MoReS4 (space group C2/m), freestanding sheet, 1 layer; PBE+D3(BJ); WF 4.47 eV
Hf3N8Si3 (space group R3), neutral H interstitial (H_i), 28-atom cell; DFT (PBE) (remark: doubtful); total spin magnetic moment of the cell 0.319 Bohr magnetons; maximum local spin moment 0.039 Bohr magnetons
C14 HfAl2 (space group P63/mmc), Ta substituting for Hf, 1 in 12; DFT (PBE); ΔE_sub 0.75 eV
VWGe2Si2 (space group Cmmm), (010) surface, 16.1 Å film; DFT (PBE); avg. NN distance r_NN 2.586 Å; vertical distance between the film's topmost and bottommost nuclei 15.25 Å; shortest nearest-neighbor distance 2.407 Å
Cu2InLaO4 (space group C2/m); SevenNet-l3i5 (machine-learned potential); shear modulus (VRH average) 26.19 GPa; Hill Young's modulus E_H 72.45 GPa; Poisson's ratio ν_H in the Hill approximation 0.383; longitudinal wave speed c_L in a polycrystal 4.927 km/s; S-wave velocity of the polycrystalline material 2.146 km/s; θ_D^el 285.0 K
B4N3P (space group P-43m); GFN1-xTB (tight binding); bulk modulus B 293 GPa
B8MnV(110) surface (space group P2/m), 7.4 Å film; DFT (PBE) (remark: doubtful); avg. NN distance r_NN 1.768 Å; vertical distance between the film's topmost and bottommost nuclei 5.752 Å; shortest nearest-neighbor distance 1.620 Å
InGa3Se2S2 (space group P3m1), Sb substituting for Se (site 1 of 2), 1 in 8; HSE06 hybrid DFT; calculated width of the largest electronic gap close to E_F 0.885 eV; calculated energy separation between the highest filled and lowest empty states 0.000 eV